Computed values

* LaRh₂Si₂N (No. 139): SevenNet-l3i5 (machine-learned potential) (remark: without LO-TO splitting) highest optical phonon frequency at Γ 762 1/cm